Calculated properties

## diamond (carbon)
r2SCAN meta-GGA results
longitudinal sound velocity v_l (polycrystalline): 18.30 km/s
polycrystalline transverse sound velocity: 12.46 km/s
Θ_D (elastic): 2270 K
measured: longitudinal speed of sound 18.2 km/s (diamond, 298 K), transverse speed of sound 12300 m/s (diamond), Debye temperature 1860 K (diamond, approximate value)

## rhombohedral yttrium monochloride (R-3m, #166)
PBE+D3(BJ) results
heat of formation: -1.56 eV atom⁻¹

## rhombohedral ordered Na0.75Li0.25TaO3 (R32, #155)
SevenNet-0 (machine-learned potential) results
polycrystalline transverse sound velocity: 3.110 km/s
Θ_D (elastic): 451.4 K

## trigonal gallium aluminum phosphide GaAl2P3(11-20) surface (P3m1, #156), 3.9 Å thick layer
HSE06@PBE results
electron affinity (EA): 3.45 eV

## monoclinic indium aluminum gallium nitride In3Al2GaN6 (Cm, #8), S at the N position (site 4 of 4), substitution level 1/24
PBE+D3(BJ) results
remark: doubtful: it includes the strain energy of another functional's geometry
substitution energy: 1.07 eV

## Ta2ZrN3 (P-62m), (10-10) surface, 9.2 Å film
GGA-PBE results
WF: 4.78 eV

## 2H-niobium(IV) selenide, neutral vacant Se site, 24-atom simulation cell
r2SCAN+D3(BJ) results
remark: doubtful
mean density of states in a window of roughly ±0.4 eV centred on E_F: 0.497 states/eV per atom

## monoclinic barium iron nickel fluoride Ba2FeNiF8 (Cm, #8)
GGA-PBE results
heat of formation: -3.03 eV atom⁻¹

## germanium, substitutional As, with 12.5% arsenic
GFN1-xTB (tight binding) results
mean density of states in a window of roughly ±0.4 eV centred on E_F: 0.392 states/eV per atom

## trigonal Pd-Ni compound Pd5Ni(10-10) surface (P-3m1, #164), 9.6 Å thick layer
WC results
WF: 4.98 eV

## SnGe (Fmmm), (100) surface, 11.0 Å film
DFT-LDA results
WF: 4.33 eV

## hR3-calcium disilicide(10-11) surface, 12.9 Å thick layer
revPBE results
surface energy γ: 0.89 J/m^2

## trigonal dipotassium monoxide (P-3, #147)
GGA-PBE results
a-axis lattice constant: 7.055 Å
c lattice constant: 4.530 Å

## trigonal Ag-In compound AgIn(11-20) surface (P3m1, #156), 9.4 Å thick layer
PET-OMAD-S (machine-learned potential) results
surface energy γ: 0.54 J/m^2

## tetragonal Mg-Pt-Ag compound Mg2PtAg(110) surface (P4/mmm, #123), 4.4 Å thick layer
GGA-PBEsol results
remark: doubtful
mean density of states in a window of roughly ±0.2 eV centred on E_F: 0.411 states/eV per atom

## SnSiO4 (P21/c), (010) surface, 4.6 Å film
HSE06 hybrid DFT results
calculated smallest direct gap: 3.736 eV